First-principles data

When a surface Ga atom (bonded to 3 As, and to N of the adsorbate; 0.2 Å below the adsorbate-free surface's top heavy atom) beside intact adsorbed SiMe3(NHSiMe3) on bare GaAs(110) (coverage 0.74 per nm²) is calculated with r2SCAN ΔSCF on r2SCAN+rVV10 geometries (remark: its lab check passed, but had no case like this), the Ga 2p3/2 chemical shift referenced to the substrate's own Ga 2p3/2 line is 0.19 eV, the initial-state contribution to the Ga 2p3/2 core-level shift relative to the substrate peak is -0.09 eV and the final-state contribution to the Ga 2p3/2 core-level shift relative to the substrate peak is 0.28 eV.